r²SCAN run on Ni4RhZn5 (P4/mmm) finished: electronic DOS at the Fermi energy = 0.38 per eV per atom